Formula & Symmetry & Functional & Result \\
\hline
AgLa2Sn3 & Fmmm & r²SCAN & Sn 5s orbital occupancy per atom 1.3; mean energy of the filled tin 5s states measured from the Fermi level -7.95 eV; Sn 5p orbital occupancy per atom 2.9; mean energy of the filled tin 5p states measured from the Fermi level -2.74 eV \\
Sb3O4Cl & P2/c & r²SCAN & Sb 5s orbital occupancy per atom 1.6; occupied Sb 5s band center relative to the valence band maximum -6.10 eV; Sb 5p orbital occupancy per atom 1.5; occupied Sb 5p band center relative to the valence band maximum -3.74 eV; O 2p orbital occupancy per atom 5.0; occupied O 2p band center relative to the valence band maximum -3.42 eV \\
RbSe4SrTa & P21/m & r2SCAN+rVV10 & Rb 4p orbital occupancy per atom 6.0; occupied Rb 4p band center relative to the valence band maximum -10.21 eV; Ta 5d orbital occupancy per atom 3.7; Se 4p orbital occupancy per atom 4.8; occupied Se 4p band center relative to the valence band maximum -1.68 eV \\
BaTe6Y4 & Cmcm & r2SCAN+rVV10 & Ba 5p orbital occupancy per atom 6.0; mean energy of the filled barium 5p states measured from the Fermi level -14.37 eV; Y 4d orbital occupancy per atom 2.1; Te 5s orbital occupancy per atom 1.7; mean energy of the filled tellurium 5s states measured from the Fermi level -12.08 eV; Te 5p orbital occupancy per atom 4.7 \\
AuInS2 & P63/mmc & r²SCAN & Au 5d orbital occupancy per atom 9.6; occupied Au 5d band center relative to the valence band maximum -2.61 eV; In 5s orbital occupancy per atom 0.9; occupied In 5s band center relative to the valence band maximum -6.12 eV; In 5p orbital occupancy per atom 1.6; S 3p orbital occupancy per atom 4.7 \\
Ba2V4Te3O18 & C2/c & r²SCAN & Ba 5p orbital occupancy per atom 5.9; occupied Ba 5p band center relative to the valence band maximum -10.07 eV; V 3d orbital occupancy per atom 3.0; occupied V 3d band center relative to the valence band maximum -3.02 eV; Te 5s orbital occupancy per atom 1.4; occupied Te 5s band center relative to the valence band maximum -7.84 eV \\
CaLaMg2 & P4/mmm & r²SCAN & La 5d orbital occupancy per atom 2.9; mean energy of the filled lanthanum 5d states measured from the Fermi level -1.13 eV; La 4f orbital occupancy per atom 0.1; mean energy of the filled lanthanum 4f states measured from the Fermi level -0.56 eV \\
K4PuO4 & P-1 & r2SCAN+rVV10 & O 2p orbital occupancy per atom 4.8; occupied O 2p band center relative to the valence band maximum -3.87 eV \\